orthorhombic SnSi2O6 [C222], P2 order with 67% unlike pairs | DFT (LDA) (remark: doubtful: it includes the strain energy of another functional's geometry) | energy relative to the C222 order with 67% unlike pairs: 18.91 meV/atom